Computed values

Mo(NtBu)2(NMe2)2 adsorbed on bare Cu(111), molecular adsorbate, areal density 0.67 nm⁻² by vdW-DF2 (remark: the same calculation in r2SCAN+rVV10 missed its lab check) => E_ads (negative for stable adsorption) -0.79 eV
SiI4 adsorbed on Si-terminated ZrSi2(021) (axes c < a < b) by r²SCAN+rVV10//rev-vdW-DF2 (remark: the same calculation in rev-vdW-DF2 missed its lab check; some starts fell apart, so it may be short-lived) => adsorption energy (negative values indicate binding) -1.50 eV, reaction energy to form it from the gases HI, SiH4 and H2 -4.26 eV
CH2NH adsorbed on Al/Sc-terminated Al3Sc(111) by rev-vdW-DF2 (remark: this method missed its lab check) => adsorption energy (negative values indicate binding) -2.11 eV, reaction energy to form it from the gases CH4, NH3 and H2 0.30 eV
In(NMe2)3 adsorbed on hydroxylated α-Al2O3(0001), with 15.3 bridging OH per nm², molecular adsorbate, areal density 0.73 nm⁻² by RPBE-D3//r²SCAN+rVV10 (remark: not checked against measurements; counts from the monomer, though the vapour can be largely dimers) => E_ads (negative for stable adsorption) -2.22 eV
CF2 adsorbed on a bare In0.5Ga0.5As(110) slab, molecular adsorbate, areal density 0.69 nm⁻² by ωB97M-V//r²SCAN+rVV10 (remark: the same calculation in r2SCAN+rVV10 missed its lab check; the alloy is an ordered stand-in; a bond of the surface opens) => E_ads (negative for stable adsorption) -1.31 eV
Al(N(CH3)2)(CH3)2 adsorbed on Mo(321) by RPBE//rev-vdW-DF2 (remark: the same calculation in rev-vdW-DF2 missed its lab check; some starts fell apart, so it may be short-lived) => adsorption energy (negative values indicate binding) -1.50 eV, E_f (vs. Al(s), CH4(g), NH3(g), H2(g)) 1.89 eV
SiF4 on a NiSi(010) surface terminated by both Ni and Si atoms (indexed with b < a < c) by r²SCAN+rVV10//rev-vdW-DF2 (remark: the same calculation in rev-vdW-DF2 missed its lab check) => adsorption energy (negative values indicate binding) -0.27 eV, reaction energy to form it from the gases HF, SiH4 and H2 -5.80 eV
Al(iPr)3 adsorbed on α-cristobalite SiO2(101) with 4.9 single silanols per nm², molecular adsorbate, areal density 0.61 nm⁻² by r²SCAN+rVV10 (remark: this method missed its lab check) => E_ads (negative for stable adsorption) -1.45 eV